Calculated properties

formula & space group & functional & result \\
\hline
PdCuSn$_2$ & P2$_1$/m, #11 & r²SCAN & enthalpy of formation -0.18 eV/atom \\
Sr$_2$ZrPt$_4$Sn$_3$ & P$\bar{4}$m2, #115 & r²SCAN & average Bader volume per Sr atom 19.1 Å^3; average Bader volume per Zr atom 16.6 Å^3; average Bader volume per Pt atom 28.1 Å^3; average Bader volume per Sn atom 21.6 Å^3 \\